DFT results

HISS predicts that the (100) MgCd2S2Se surface [Imm2] (6.2 Å thick) has a VBM depth below vacuum of 6.84 eV. HSE06+D3 predicts that a freestanding sheet of Mo3S5Te [Cm] (1 layer thick) (remark: doubtful) has a VBM depth below vacuum of 5.64 eV. HSE06 predicts that the (100) surface of LiBaBi [P4/nmm] (12.4 Å film) has a VBM depth below vacuum of 3.12 eV. HISS gives the (11-20) ordered LiBa0.5Sr0.5Sb surface [P-3m1] (12.1 Å thick) a VBM depth below vacuum of 3.98 eV. PBEsol predicts that bromine incorporated on the iodine sublattice in a sheet of La2GeI2 (substituted fraction x = 1/14) (remark: doubtful: the result may have an error that comes from the set-up or the analysis) has a VBM depth below vacuum of 4.82 eV. HSE06 gives the (010) K2PbSSe surface [P21/m] (10.8 Å thick) a VBM depth below vacuum of 4.36 eV. TM gives the (010) ZnInNO surface [Pmc21] (11.6 Å thick) a VBM depth below vacuum of 5.39 eV. BLYP predicts that the (100) SrTcO3 surface [C2/m] (12.2 Å thick) has a VBM depth below vacuum of 3.26 eV.